Computed values

When MgRhSb (F-43m) is calculated with linear response in r²SCAN, the electron-phonon coupling λ is 0.51.

We ran linear response in PBEsol on LiRuIn2 (Fm-3m) and found that its electron-phonon coupling λ is 0.31.

We ran linear response in PBEsol on BaAg2Zn (R-3m) and found that its electron-phonon coupling λ is 0.45.

When HfBeB (P-6m2) is calculated with linear response in PBEsol, the electron-phonon coupling λ is 0.36.

We ran linear response in PBEsol on AcTh2 (I4/mmm) and found that its electron-phonon coupling λ is 1.09.

We ran linear response in PBEsol on MgAl2Si2 (P-3m1) and found that its electron-phonon coupling λ is 0.39.

We ran linear response in PBEsol on Hf6CoBi2 (P-62m) and found that its electron-phonon coupling λ is 0.45.

When YMgPb (I4/mmm) is calculated with linear response in PBEsol, the electron-phonon coupling λ is 0.20.